{"formula": "α-cristobalite SiO2(101) surface with 4.9 single silanol groups per nm²", "case": "band of the bend of OH bonded to Ru (one mode per cell) at the reacting site after the step O-Ru(C5H5)* + H2O + H2O → O-Ru(OH)* + CpH + H2O (earlier: RuCp2 binds at O-H and loses Cp as CpH), 1.6 nm² cell", "xc": "rev-vdW-DF2", "remark": "such values missed their lab check in r2SCAN+rVV10; the product may have lower forms", "harmonic vibrational frequency [cm-1]": 582}